{"formula": "NaBaTiNbO6", "sg": "F-43m", "xc": "r²SCAN", "formation energy [eV/atom]": -3.05}
{"formula": "BaMgAgAl2", "sg": "Imm2, orthorhombic", "xc": "r²SCAN", "ε1 at 633 nm": -1.4, "imaginary dielectric function ε2(633 nm)": 23}
{"formula": "CaCo2GeN", "sg": "Cmcm, orthorhombic", "xc": "r²SCAN", "Vzz(Ca) [×10²¹ V/m²]": -1.29, "asymmetry parameter of the electric field gradient at Ca": 0.68, "Ca quadrupolar coupling magnitude [MHz]": 1.27, "highest nuclear quadrupole resonance frequency of calcium [MHz]": 0.259, "Vzz(Co) [×10²¹ V/m²]": 5.67, "asymmetry parameter of the electric field gradient at Co": 0.27}
{"formula": "La7MnCl12", "sg": "R-3, rhombohedral", "xc": "r2SCAN+rVV10", "max. atomic-sphere spin moment ms [μ_B]": 0.55}